Calculated properties

Crystal & Symmetry & System & Method & Net p spin on the atom (in its PAW sphere) [electrons] \\
\hline
aluminum nitride & - & Ca replacing Al paired with Zn replacing Al, charge 0, spin 1, about C1 symmetry, nucleus: N with 2 Al at 1.86 Å, 1 Zn at 2.04 Å and 1 Ca at 2.20 Å, 3.8 Å from the atom with the most spin & HSE06 hybrid DFT & 0.475 \\
alpha-Al2O3 & R-3c & Ga on Al's site next to interstitial O, charge +1, spin 1/2, about C1 symmetry, nucleus: O with 1 O at 1.32 Å and 2 Al at 1.88 to 2.03 Å, 1.32 Å from the atom with the most spin & HSE06 hybrid DFT & 0.229 \\